* amorphous Al0.8Zr0.2O1.6 on 3C-SiC: dielectric-dependent PBE0 (remark: a learned potential made the glass; this method failed its lab check) computed energy gap of the insulator 6.918 eV